Computed values

Compound	Space group	System	Functional	Remark	Result
In6P5As	Pm, no. 6	neutral vacant P site (site 5 of 5), 24 atoms per supercell	r²SCAN	-	computed E_LUMO − E_HOMO 0.000 eV
SrCaPt	F-43m, no. 216	neutral vacant Ca site, 48 atoms per supercell	r²SCAN	-	computed E_LUMO − E_HOMO 0.000 eV
Ca4LuB3O10	Cm, no. 8	substitutional Ge impurity at the B site (site 2 of 2), 1 out of 6	DSH	-	computed E_LUMO − E_HOMO 3.599 eV; total spin magnetic moment of the cell 1 Bohr magnetons; largest on-site spin moment 0.131 Bohr magnetons
demicheleite-(Cl) (BiSCl)	Pnma, no. 62	substitutional Ge impurity at the Bi site, 1 out of 8	HSE06+D3(BJ)	-	computed E_LUMO − E_HOMO 1.421 eV; total spin magnetic moment of the cell 1 Bohr magnetons; largest on-site spin moment 0.297 Bohr magnetons
As4Se3	R-3m, no. 166	substitutional Te impurity at the As site (3-fold site), 1 out of 16	HSE06+D3(BJ)	-	computed E_LUMO − E_HOMO 0.000 eV
VCl3	P-31m, no. 162	neutral vacant vanadium site, 24 atoms per supercell	HSE06+D3(BJ)	-	computed E_LUMO − E_HOMO 1.707 eV; total spin magnetic moment of the cell 7 Bohr magnetons; largest on-site spin moment 1.902 Bohr magnetons
Y2Sc3AlN6	Pm	neutral Y-on-Sc antisite (site 1 of 3), 24-atom cell	optB86b-vdW	-	computed E_LUMO − E_HOMO 0.141 eV
FrRbSb3	Fmmm, no. 69	-	AM05	-	computed E_LUMO − E_HOMO 0.195 eV
antiferrodistortive SrTiO3	-	substitutional Si impurity at the O site (4-fold site), 1 out of 24	SOGGA	-	computed E_LUMO − E_HOMO 0.000 eV
BaV2P4O14	P-1	-	r²SCANh	-	computed E_LUMO − E_HOMO 2.327 eV; largest on-site spin moment 1.637 Bohr magnetons
SnSi2Ge3	P-4m2	Sb substituting for Ge (site 2 of 4), 1 in 12	TM	-	computed E_LUMO − E_HOMO 0.000 eV
In2AlGa5As6Sb2	P3m1, no. 156	distant dopant pair	LDA	-	computed E_LUMO − E_HOMO 0.000 eV
MgCd2SeTe2	P3m1, no. 156	substitutional Sb impurity at the Te site (site 4 of 4), 1 out of 12	HSE12	-	computed E_LUMO − E_HOMO 0.000 eV
In3Al3P2As4	P3m1	Si substituting for P (next to 4 Al), 1 in 6	HSE06	-	computed E_LUMO − E_HOMO 0.000 eV
InGaAsSb	P-4m2, no. 115	substitutional Pb impurity at the Ga site, 12.5% Pb doping	optB88-vdW	-	computed E_LUMO − E_HOMO 0.000 eV
In4Ga2P3Sb3	C2	neutral Ga vacancy, 24-atom cell	r²SCAN	-	computed E_LUMO − E_HOMO 0.000 eV
Cd3HgSe4	Pmc21, no. 26	neutral antisite Hg on the Cd sublattice (site 1 of 2), 32 atoms per supercell	LDA	-	computed E_LUMO − E_HOMO 0.000 eV
Ca2PdH4	I4/mmm	Rh substituting for Pd, 1 in 5	HSE06	doubtful: the run may have ended in a false, metastable or unconverged electronic or spin state	computed E_LUMO − E_HOMO 0.000 eV; total spin magnetic moment of the cell 0.500 Bohr magnetons; largest on-site spin moment 0.301 Bohr magnetons
Sb2AsS2	C2/m, no. 12	-	vdW-DF-cx	-	computed E_LUMO − E_HOMO 0.135 eV
double perovskite NaLa2RuO6	-	substitutional Mg impurity at the Na site, 1 out of 4	HISS	not the ground state	computed E_LUMO − E_HOMO 2.319 eV; total spin magnetic moment of the cell 11 Bohr magnetons; largest on-site spin moment 1.911 Bohr magnetons
Mo2S3Se	R3m, no. 160	substitutional As impurity at the Se site (site 1 of 2), 1 out of 6	LDA	-	computed E_LUMO − E_HOMO 0.000 eV
Ga5As3Se3	Pmm2	-	rVV10	-	computed E_LUMO − E_HOMO 0.029 eV
zinc-blende InAs	-	substitutional Au impurity at the In site, 1 out of 16	HSE06	-	computed E_LUMO − E_HOMO 0.000 eV
GaAlSb2	R3m	neutral Sb vacancy (next to 4 Al), 32-atom cell	r²SCAN	-	computed E_LUMO − E_HOMO 0.000 eV
Pb4Cd3S7	Cm, no. 8	neutral H in an interstitial position, 42 atoms per supercell	HSE06	-	computed E_LUMO − E_HOMO 0.000 eV
NaH4AsO5	P21/m	Mo substituting for As, 1 in 4	r²SCAN+D3(BJ)	-	computed E_LUMO − E_HOMO 1.522 eV
Cs2AgTlF6	Fm-3m, no. 225	substitutional Ga impurity at the Tl site, 1 out of 4	HSE06	-	computed E_LUMO − E_HOMO 2.306 eV
Ag4HgGe2S7	Cc, no. 9	substitutional Bi impurity at the S site (site 2 of 7), 1 out of 14	r²SCAN	-	computed E_LUMO − E_HOMO 0.000 eV
SnGeO2	P4/nmm, no. 129	neutral Sn self-interstitial, 32 atoms per supercell	LDA	-	computed E_LUMO − E_HOMO 0.000 eV
Li2MgRuO4	P2/m, no. 10	-	CAM-B3LYP	-	computed E_LUMO − E_HOMO 5.310 eV; largest on-site spin moment 1.333 Bohr magnetons
Ag2HgSiS4	I-42m	Sb substituting for Hg, 1 in 4	HSE06	-	computed E_LUMO − E_HOMO 0.000 eV
Sr3CaIrO6	R-3c, no. 167	substitutional S impurity at the O site, 1 out of 24	HISS	-	computed E_LUMO − E_HOMO 2.221 eV; total spin magnetic moment of the cell 4 Bohr magnetons; largest on-site spin moment 0.640 Bohr magnetons